We ran r²SCAN on an In atom (neighbours O at 2.04, 2.09, 2.09 and 2.12 Å; nearest metal Zn at 3.02 Å; 2.4 Å from the defect) at an O vacancy (charge +2; the missing O was bonded to 2 In and 2 Zn; nearest metals Zn at 2.0 Å, Zn at 2.4 Å, In at 2.4 Å, In at 2.7 Å and Zn at 3.0 Å) in a-In–Ga–Zn–O with cation ratio In:Ga:Zn = 5:1:6 (remark: such values missed their lab check, which had only other elements; a learned potential made the glass) and found that its ¹¹⁵In nuclear quadrupole coupling constant (C_Q) is -310 MHz and its quadrupolar asymmetry is 0.76.